DFT results

crystal & symmetry & case & functional & calculated band gap [eV] \\
\hline
(001) Hf$_3$CN$_2$ surface & I4/mmm, no. 139 & 13.8 Å thick film & PBE & 0.00 \\